First-principles data

Crystal, Space group, Case, Theory, Result
SrMgAg5, "I-4m2, tetragonal", -, GGA-PBEsol, mean density of states in a window of roughly ±0.2 eV centred on E_F 0.395 states/eV per atom; shear modulus (VRH average) 25.60 GPa; isotropic Young's modulus in the Voigt–Reuss–Hill (VRH) scheme 68.63 GPa; elastic constant C11 104.1 GPa; elastic constant C12 67.50 GPa; elastic constant C13 43.10 GPa
PdTe5, "C2/m, monoclinic", +1% equibiaxial strain in (001), v2-sregTM, mean density of states in a window of roughly ±0.2 eV centred on E_F 0.144 states/eV per atom
BaLuCuAlO5, "P4mm, tetragonal", -, MVS, mean density of states in a window of roughly ±0.2 eV centred on E_F 0.079 states/eV per atom
Fe6NiGe, "P4/mmm, tetragonal", -, r²SCAN, mean density of states in a window of roughly ±0.2 eV centred on E_F 0.669 states/eV per atom; spin polarisation in the vicinity of the Fermi level -51.30 %; largest local magnetic moment (spin contribution) 2.632 μ_B
Ni2InBi3, "Amm2, orthorhombic", -, GGA-PBEsol, mean density of states in a window of roughly ±0.2 eV centred on E_F 0.581 states/eV per atom
ScAuIn5, "P4/mmm, tetragonal", -, HSE, mean density of states in a window of roughly ±0.2 eV centred on E_F 0.338 states/eV per atom
Rh3NiAl6, "Amm2, orthorhombic", at a pressure of 4 GPa, rev-vdW-DF2, mean density of states in a window of roughly ±0.2 eV centred on E_F 0.438 states/eV per atom
CuSiNS, R3m, -, r²SCAN, mean density of states in a window of roughly ±0.2 eV centred on E_F 0.121 states/eV per atom